{"compound": "CoNiGeSi", "system": "(001) film, about 9 Å thick (on the ordered crystal's own axes), with Ir for the outermost Co", "method": "GGA-PBEsol", "average nearest-neighbor distance [angstrom]": 2.328, "thickness between the outermost atoms [angstrom]": 9.177, "minimum distance d_min from a substitution site to any atom in the rest of the slab [angstrom]": 2.380}
{"compound": "HfWTe8", "space_group": "P422", "system": "(110) surface, 14.0 Å film", "method": "GGA-PBE", "average nearest-neighbor distance [angstrom]": 2.828, "distance between the top and bottom atomic planes of the slab [angstrom]": 13.45, "closest atom–atom distance [angstrom]": 2.724}
{"compound": "lithium cyanamide(100) surface", "space_group": "I4/mmm, No. 139", "system": "7.4 Å thick film", "method": "GGA-PBE", "average nearest-neighbor distance [angstrom]": 1.549, "distance between the top and bottom atomic planes of the slab [angstrom]": 5.447, "closest atom–atom distance [angstrom]": 1.237}
{"compound": "CuSnO2", "space_group": "P4mm", "system": "sheet, 2 layers", "method": "PBE+D3(BJ)", "average nearest-neighbor distance [angstrom]": 2.022, "thickness between the outermost atoms [angstrom]": 5.931}
{"compound": "Hf3ZrS8", "space_group": "P2/m", "system": "sheet, 2 layers", "method": "PBE+D3(BJ)", "average nearest-neighbor distance [angstrom]": 2.544, "thickness between the outermost atoms [angstrom]": 8.700, "average layer-to-layer distance [angstrom]": 5.779}
{"compound": "LaAuSb2(100) surface", "space_group": "P4/nmm, No. 129", "system": "4.4 Å thick film", "method": "LDA", "average nearest-neighbor distance [angstrom]": 2.822, "distance between the top and bottom atomic planes of the slab [angstrom]": 2.976, "closest atom–atom distance [angstrom]": 2.650}
{"compound": "CoPtGeSi(100) surface", "space_group": "P21, No. 4", "system": "14.4 Å thick film", "method": "GGA-PBE", "average nearest-neighbor distance [angstrom]": 2.374, "distance between the top and bottom atomic planes of the slab [angstrom]": 12.86, "closest atom–atom distance [angstrom]": 2.306}
{"compound": "InGaAlAs3(11-20) surface", "space_group": "P3m1, No. 156", "system": "6.2 Å thick film", "method": "GGA-PBE", "average nearest-neighbor distance [angstrom]": 2.504, "distance between the top and bottom atomic planes of the slab [angstrom]": 4.929, "closest atom–atom distance [angstrom]": 2.451}
{"compound": "Mn2CoNi(110) surface", "space_group": "P4/mmm, No. 123", "system": "8.1 Å thick film", "method": "GGA-PBEsol", "average nearest-neighbor distance [angstrom]": 2.389, "distance between the top and bottom atomic planes of the slab [angstrom]": 6.111, "closest atom–atom distance [angstrom]": 2.312}
{"compound": "InGa3AlAs5(010) surface", "space_group": "Imm2, No. 44", "system": "4.1 Å thick film", "method": "GGA-PBEsol", "average nearest-neighbor distance [angstrom]": 2.421, "distance between the top and bottom atomic planes of the slab [angstrom]": 3.324, "closest atom–atom distance [angstrom]": 2.393}
{"compound": "AgCu(11-20) surface", "space_group": "P3m1, No. 156", "system": "6.9 Å thick film", "method": "GGA-PBEsol", "average nearest-neighbor distance [angstrom]": 2.517, "distance between the top and bottom atomic planes of the slab [angstrom]": 5.680, "closest atom–atom distance [angstrom]": 2.377}
{"compound": "cupric oxide(101) surface", "space_group": "P42/mmc, No. 131", "system": "10.3 Å thick film", "method": "GGA-PBE", "average nearest-neighbor distance [angstrom]": 1.899, "distance between the top and bottom atomic planes of the slab [angstrom]": 8.765, "closest atom–atom distance [angstrom]": 1.846}
{"compound": "Co2ZnSn(110) surface", "space_group": "P4/mmm, No. 123", "system": "8.6 Å thick film", "method": "GGA-PBEsol", "average nearest-neighbor distance [angstrom]": 2.499, "distance between the top and bottom atomic planes of the slab [angstrom]": 7.007, "closest atom–atom distance [angstrom]": 2.455}
{"compound": "TiPdSi2(010) surface", "space_group": "Pmc21, No. 26", "system": "9.5 Å thick film", "method": "GGA-PBEsol", "average nearest-neighbor distance [angstrom]": 2.415, "distance between the top and bottom atomic planes of the slab [angstrom]": 8.812, "closest atom–atom distance [angstrom]": 2.346}
{"compound": "rock-salt ytterbium telluride(001) surface", "system": "12.5 Å thick film", "method": "r²SCAN", "average nearest-neighbor distance [angstrom]": 3.097, "distance between the top and bottom atomic planes of the slab [angstrom]": 9.645, "closest atom–atom distance [angstrom]": 3.051}
{"compound": "NbSiC2", "space_group": "R3m", "system": "(11-20) surface, 9.6 Å film", "method": "GGA-PBE", "average nearest-neighbor distance [angstrom]": 1.916, "distance between the top and bottom atomic planes of the slab [angstrom]": 8.171, "closest atom–atom distance [angstrom]": 1.816}